Computed values

Compound & Symmetry & System & Theory & Result \\
\hline
IrIn6 & P4/mmm & (110)-plane biaxial strain: -1.5% & HISS & density of states within about 0.2 eV of the Fermi energy 0.400 states/eV per atom; energy relative to the unstrained structure 3.341 meV per atom; ⟨σ∥⟩ (tension positive) -1.672 GPa \\
L21 TaNi2Al & - & (001)-plane biaxial strain: +1% & DFT (r2SCAN) & density of states within about 0.2 eV of the Fermi energy 0.553 states/eV per atom; average band velocity magnitude at EF 3.772 10⁵ m/s; energy relative to the unstrained structure 1.306 meV per atom; ⟨σ∥⟩ (tension positive) 1.738 GPa \\
Ca2CuSi & Fm-3m & - & r²SCAN+SOC & density of states within about 0.2 eV of the Fermi energy 0.420 states/eV per atom; average band velocity magnitude at EF 5.338 10⁵ m/s \\
CaLa2Ga3 & P4/mmm & uniaxial ε_[001] = +2.4%, ε⊥ = 0 & DFT (r2SCAN) & density of states within about 0.2 eV of the Fermi energy 0.708 states/eV per atom; energy relative to the unstrained structure 3.492 meV per atom; σ_uniaxial (tensile > 0) 1.628 GPa \\
TiAlGe & P-62m & on the lattice of ScAlGe & rSCAN & density of states within about 0.2 eV of the Fermi energy 0.522 states/eV per atom; near-EF spin polarization 7.89 %; highest spin moment of any atom 0.605 Bohr magnetons \\
Zr3Mo & Cmmm & with the lattice vectors of Ta3Mo & MS-PBEl & density of states within about 0.2 eV of the Fermi energy 1.009 states/eV per atom \\
YZn2Al2 & I4/mmm & - & hybrid DFT (HSE06) & density of states within about 0.2 eV of the Fermi energy 0.202 states/eV per atom \\
LaZnSi & P63/mmc & - & PBEsol+SOC & density of states within about 0.2 eV of the Fermi energy 0.749 states/eV per atom \\
Ti4GaGeN2 & P-6m2 & - & AM05 & density of states within about 0.2 eV of the Fermi energy 0.470 states/eV per atom \\
Hf3VP4 & P3m1 & - & DFT (LDA) & density of states within about 0.2 eV of the Fermi energy 0.561 states/eV per atom \\
Cu4AgIn & C2/m & with the lattice vectors of Au4AgIn & OFR2 & density of states within about 0.2 eV of the Fermi energy 0.353 states/eV per atom \\
Sc2AsTe & P63/mmc & - & DFT (r2SCAN) & density of states within about 0.2 eV of the Fermi energy 0.527 states/eV per atom \\
NbRuMo2 & P4/mmm & - & AM05 & density of states within about 0.2 eV of the Fermi energy 1.017 states/eV per atom; average band velocity magnitude at EF 3.852 10⁵ m/s \\
AgCu5 & P4/mmm & +1.5% uniaxial strain parallel to [110] & DFT (LDA) & density of states within about 0.2 eV of the Fermi energy 0.290 states/eV per atom; energy relative to the unstrained structure 0.938 meV per atom; σ_uniaxial (tensile > 0) 1.241 GPa \\
WIrTiAl & F-43m & with the lattice vectors of NbIrTiAl & vdW-DF-C09 & density of states within about 0.2 eV of the Fermi energy 1.306 states/eV per atom; average band velocity magnitude at EF 2.979 10⁵ m/s; highest spin moment of any atom 0.000 Bohr magnetons \\
Ba2MgIn3 & Cm & pressurized to 0.5 GPa & hybrid DFT (HSE06) & density of states within about 0.2 eV of the Fermi energy 0.413 states/eV per atom \\